First-principles data

c-boron phosphide, O dopant on a P site, charge state +1, free-carrier scattering neglected, defect concentration 1 × 10²⁰ cm⁻³
functional: PBEsol (partly with r²SCAN force constants) + T-matrix and Boltzmann transport
remark: the same calculation in r2SCAN missed its lab check on dopants that give free carriers
mean phonon scattering rate at 1.5 THz due solely to defect-induced IFC changes: 0.12 ns⁻¹
mean phonon scattering rate at 2 THz due solely to defect-induced IFC changes: 0.40 ns⁻¹
mean phonon scattering rate at 3 THz due solely to defect-induced IFC changes: 2.4 ns⁻¹
mean phonon scattering rate at 4 THz due solely to defect-induced IFC changes: 11 ns⁻¹
mean phonon scattering rate at 6 THz due solely to defect-induced IFC changes: 100 ns⁻¹
mean phonon scattering rate at 8 THz due solely to defect-induced IFC changes: 79 ns⁻¹

periclase (magnesium oxide), Fe dopant on a Mg site, 1 × 10^20 defects per cm^3, each with charge +1 and 5 unpaired electrons, no phonon scattering by free carriers
functional: PBEsol (partly with r²SCAN force constants) + T-matrix and Boltzmann transport
remark: the same calculation in r2SCAN missed its lab check on dopants that give free carriers; the defect's scattering is probably a little low; leaves out scattering by the defect's spin or reorientation
mean phonon scattering rate at 2 THz due solely to defect-induced IFC changes: 0.028 ns⁻¹
mean phonon scattering rate at 3 THz due solely to defect-induced IFC changes: 0.12 ns⁻¹
mean phonon scattering rate at 4 THz due solely to defect-induced IFC changes: 0.28 ns⁻¹
mean phonon scattering rate at 6 THz due solely to defect-induced IFC changes: 2.0 ns⁻¹
mean phonon scattering rate at 8 THz due solely to defect-induced IFC changes: 36 ns⁻¹
mean phonon scattering rate at 12 THz due solely to defect-induced IFC changes: 82 ns⁻¹

diamond cubic Si [Fd-3m], Ta on Si's site, charge +1, Ta relaxed off the site, no free-carrier scattering, 1e20 defects/cm³
functional: HSE06 (partly with r²SCAN force constants) + T-matrix and Boltzmann transport
remark: the same calculation in r2SCAN missed its lab check on dopants that give free carriers; from a small supercell, whose images affect the defect strongly
mean phonon scattering rate at 1 THz due solely to defect-induced IFC changes: 0.23 ns⁻¹
mean phonon scattering rate at 1.5 THz due solely to defect-induced IFC changes: 1.3 ns⁻¹
mean phonon scattering rate at 2 THz due solely to defect-induced IFC changes: 5.3 ns⁻¹
mean phonon scattering rate at 3 THz due solely to defect-induced IFC changes: 80 ns⁻¹
mean phonon scattering rate at 4 THz due solely to defect-induced IFC changes: 140 ns⁻¹
mean phonon scattering rate at 6 THz due solely to defect-induced IFC changes: 110 ns⁻¹

wurtzite zinc oxide, P dopant on a Zn site, charge state +3, free-carrier scattering neglected, defect concentration 1 × 10²⁰ cm⁻³
functional: r²SCAN + T-matrix and Boltzmann transport
remark: this method missed its lab check on dopants that give free carriers; the defect's scattering is probably a little low
mean phonon scattering rate at 1.5 THz due solely to defect-induced IFC changes: 8.7 ns⁻¹
mean phonon scattering rate at 2 THz due solely to defect-induced IFC changes: 120 ns⁻¹
mean phonon scattering rate at 3 THz due solely to defect-induced IFC changes: 130 ns⁻¹
mean phonon scattering rate at 4 THz due solely to defect-induced IFC changes: 130 ns⁻¹